pristine NiSi(010) in the Pnma setting with b as the smallest lattice parameter, C atom (bonded to H and 2 C, and to Si of the surface) of intact adsorbed RuCp2, surface coverage 0.89 nm⁻² / PBEsol ΔSCF on r2SCAN+rVV10 geometries (remark: not checked against measurements; the thin slab distorts; the surface is metastable, as it has a lower form; partly dissociated, with a bond stretched by over 18%) / C 1s CLS (reference: C bonded to H, 2 C and Ru in RuCp2 gas, adsorbate-free surface WF added): -1.09 eV
In2O3:Cl (Ia-3, [Cl] = 4.8×10²⁰ cm⁻³, 1.04% of O sites), non-SOC calculation, ordered array of neutral impurities, host at its undoped r2SCAN lattice constants / r²SCAN (remark: not checked against measurements) / penetration of the Fermi level into the conduction band: 0.842 eV
a shorted capacitor of polar (Pca21) Hf0.5Zr0.5O2 (001) between RuAl(110) electrodes, 8 cation planes thick, ordered alloy, CsCl-type RuAl strained to fit the film, abrupt single-domain model, polarization counted from cubic fluorite, with 1/2 H added for each outermost cation at its top interface, polarized toward the top interface, planes counted from the interface that the polarization points away from / r2SCAN+rVV10 (remark: not checked against measurements) / out-of-plane polar displacement of cations relative to anions in cation layer 2: 0.29 Å / out-of-plane polar displacement of cations relative to anions in cation layer 3: 0.30 Å / out-of-plane polar displacement of cations relative to anions in cation layer 4: 0.30 Å / out-of-plane polar displacement of cations relative to anions in cation layer 5: 0.30 Å / out-of-plane polar displacement of cations relative to anions in cation layer 6: 0.31 Å / out-of-plane polar displacement of cations relative to anions in cation layer 7: 0.31 Å
Mg occupying Si sites at the coincidence-lattice interface of tetragonal WSi2(110) against Ti-terminated TiN(111), 0.71 nm² of interface per solute atom, surface cell ratio 4:9, relative rotation 0.2°, residual TiN strain 1.2% / 0.4% / r²SCAN (remark: not checked against measurements; an idealized interface, with no sites tried inside the TiN; the conductor would break within itself first) / bulk-to-surface segregation energy (substitutional in WSi2 to the TiN fracture face, negative when the surface is preferred): -0.06 eV
alpha-PdCl2(110), reaction PdBr* + Cl* → Pd vacancy + PdClBr(g) at a top Pd atom (originally bonded to 4 Cl), in-plane supercell area: 1.55 nm2 / rev-vdW-DF2//r2SCAN+rVV10 (remark: not checked against measurements; another spin state is close in energy) / desorption energy (E_des) of the etch product: 4.59 eV
germanium (Ge) in Fd-3m, ordered alloy formed by replacing 1 out of every 16 Ge atoms with In, F-43m Ge15In cell, zero net charge, [111] tensile loading, transverse and shear stresses relaxed / r²SCAN / d(Ge–Ge) (most elongated Ge–Ge bond, tensile strain ε = 12.5%): 2.771 Å / d(Ge–Ge) (most elongated Ge–Ge bond, tensile strain ε = 15%): 2.858 Å / d(Ge–Ge) (most elongated Ge–Ge bond, tensile strain ε = 17.5%): 2.970 Å / d(Ge–Ge) (most elongated Ge–Ge bond, tensile strain ε = 20%): 3.091 Å
the gas-phase ion-pair formation e⁻ + WCl4Br → WCl4⁺ + Br⁻ + e⁻ / CCSD(T)//ωB97X-D3(BJ) (remark: not checked against measurements; some of this molecule's thresholds have a large triples correction) / thermodynamic threshold energy at 0 K: 6.98 eV
non-crystalline In-Ga oxide of metal composition In:Ga = 1:5, Ga atom (with a share of the trapped electrons; neighbours O at 1.92, 1.92 and 1.97 Å; nearest metal Ga at 2.50 Å; 1.87 Å from the defect) at an O vacancy (charge 0; the missing O was bonded to 4 Ga; nearest metals Ga at 1.9 Å, Ga at 1.9 Å, Ga at 2.4 Å, Ga at 2.8 Å and Ga at 3.1 Å) / HSE06 on r2SCAN geometries (remark: such values missed their lab check; a learned potential made the glass; includes a lasting rearrangement of the glass) / ⁷¹Ga quadrupolar coupling constant C_Q: -28.3 MHz / quadrupolar asymmetry parameter η_Q: 0.75